Simulation summary

| compound | space group | system | theory | remark | surface energy [J/m2] |
|---|---|---|---|---|---|
| Ni2CoMo2Si4 | P-3m1 | (10-10) surface plane, d_slab = 13.0 Å | HSEsol | doubtful: it includes the strain energy of another functional's geometry | 2.0 |
| Co2YSi2 | I4/mmm | (100) surface plane, d_slab = 7.7 Å | r²SCAN | - | 2.3 |
| WNiP2 | P6_3/mmc | (10-10) surface plane, d_slab = 11.5 Å | HSE | doubtful: it includes the strain energy of another functional's geometry | 2.0 |
| SrAg2GeS4 | I222 | (001) surface, 11.4 Å film | HSE | - | 0.3 |
| Heusler AlCu2Ti | - | (110) surface plane, d_slab = 8.4 Å | EAM (force field) | - | 1.4 |
| Ir6Nb7 | R-3m | (10-11) surface plane, d_slab = 4.5 Å | r²SCAN | - | 2.8 |
| GaRh3Sc2 | P-3m1 | (10-10) surface plane, d_slab = 11.4 Å | GGA-PBEsol | - | 2.1 |
| MgLaAg2 | P63/mmc | (10-10) surface, 12.5 Å film | GGA-PBEsol | - | 1.2 |
| Zn6TiSc2 | P6/mmm | (10-10) surface plane, d_slab = 19.2 Å | r²SCAN | - | 1.6 |
| AgSn2Bi | P21/m | (100) surface, 7.9 Å film | WC | doubtful: it includes the strain energy of another functional's geometry | 0.5 |
| Sc8RuCu2 | C2/m | (110) surface, 13.4 Å film | optB86b-vdW | doubtful: it includes the strain energy of another functional's geometry | 1.6 |
| Al2Ta3 | P4/mbm | (100) surface plane, d_slab = 10.4 Å | r²SCAN | - | 2.9 |
| LiZnPO4 | I-4 | (100) surface, 4.7 Å film | r²SCAN | - | 0.7 |
| Al2Ni2Sc | P4/nmm | (100) surface plane, d_slab = 5.7 Å | HSE12s | doubtful: it includes the strain energy of another functional's geometry | 1.8 |
| La4AsTe3 | R-3m | (10-10) surface plane, d_slab = 3.8 Å | SG4 | doubtful: it includes the strain energy of another functional's geometry | 0.9 |
| In2Mg2Ca2Ba | R-3m | (11-20) surface plane, d_slab = 5.1 Å | GGA-PBEsol | - | 0.6 |
| TaCuSrS4 | P2_1/m | (110) surface plane, d_slab = 9.2 Å | r2SCAN+D3(BJ)-ATM+SOC | doubtful: it includes the strain energy of another functional's geometry | 0.5 |
| ZnCoSrP | P4/nmm | (101) surface plane, d_slab = 7.0 Å | MACE-MPA-0 (machine-learned potential) | - | 0.8 |
| ScTi2N2 | Immm | (100) surface, 9.3 Å film | GGA-PBEsol | - | 2.7 |
| Al2PdPt8 | C2/m | (001) surface plane, d_slab = 11.9 Å | HSE | doubtful: it includes the strain energy of another functional's geometry | 2.0 |
| Ag4Au | I4/mmm | (110) surface plane, d_slab = 6.1 Å | GGA-PBEsol | - | 1.2 |
| Ag2PtY | I4/mmm | (100) surface plane, d_slab = 8.0 Å | PET-OMAD-S (machine-learned potential) | - | 1.5 |
| AgZr4Hf | P4/mmm | (110) surface plane, d_slab = 8.8 Å | r²SCAN | - | 1.7 |
| ferberite (WFeO4) | - | (001) surface plane, d_slab = 7.4 Å | GGA-PBEsol | - | 1.1 |
| ZnTi8 | I4/mmm | (001) surface plane, d_slab = 3.9 Å | PET-OMat-S (machine-learned potential) | - | 1.4 |
| CuY6Se3S2 | C2/m | (010) surface plane, d_slab = 5.9 Å | GGA-PBEsol | - | 1.1 |
| GaMg4Ba5 | P4/mmm | (110) surface plane, d_slab = 8.8 Å | PET-OMAD-S (machine-learned potential) | - | 0.3 |
| TaSrF7 | P2_1/m | (010) surface plane, d_slab = 10.8 Å | GGA-PBEsol | - | 0.2 |
| SnAu2In2 | P-3m1 | (10-11) surface plane, d_slab = 10.1 Å | vdW-DF3-opt2 | doubtful: it includes the strain energy of another functional's geometry | 0.7 |
| Ni4Pd | I4/mmm | (110) surface plane, d_slab = 9.0 Å | PET-OMat-S (machine-learned potential) | - | 2.0 |
| La3In2Ga2 | C2/m | (010) surface, 10.4 Å film | HSE | doubtful: it includes the strain energy of another functional's geometry | 1.0 |
| CdTe | P4_2/mnm | (101) surface plane, d_slab = 11.9 Å | vdW-DF-cx | doubtful: it includes the strain energy of another functional's geometry | 0.3 |